{"formula": "barium lead telluride (BaPb₂Te₃)", "sg": "P-3m1", "case": "+1% (0001) biaxial strain", "xc": "evGW0@PBEsol", "calculated lowest direct bandgap [eV]": 1.722, "median energy of optical transitions [eV]": 3.347}
{"formula": "Sr2HfPbO6", "sg": "R3", "xc": "PBEsol", "lowest zone-centre optic mode frequency (negative when imaginary) [cm⁻¹]": 39.60, "ε∞ (isotropic average)": 4.996, "orientationally averaged refractive index in the long-wavelength limit": 2.235, "birefringence (ne − no)": -0.037}